HSE gives interstitial O near a-SiO2 on a-InGaZnO4, model 2 (5.2 Å into the amorphous InGaZnO4 from interface 2, bonded to 1 O at charge +2, bonded to 1 Si + 2 Zn at charge -2) (remark: one site in one model; a metastable level; its depth differs with its charge; this method missed its lab check; includes rebonding) a vertical charge transition level above the VBM of amorphous InGaZnO4 (charge -1 → -2) of 3.54 eV, an energy gained by relaxing the defect in charge state -2 from the geometry of charge state -1 of 2.11 eV and a ΔQ (-1/-2) of 16.2 amu^½ Å.
HSE predicts that extra O atom at an interstitial site near the amorphous Al2O3/amorphous InGaZnO4 interface (6.0 Å into the amorphous InGaZnO4 from interface 2, bonded to 2 O at charge +2, bonded to 1 Ga + 3 In + 1 Zn at charge -2) (remark: one site in one model; a metastable level; the defect moves or rebonds away from this site; not converged with the cell's size; this method missed its lab check; includes rebonding) has a vertical charge transition level above the VBM of amorphous InGaZnO4 (charge +1 → 0) of 3.19 eV, an energy gained by relaxing the defect in charge state 0 from the geometry of charge state +1 of 2.15 eV and a ΔQ (+1/0) of 20.8 amu^½ Å.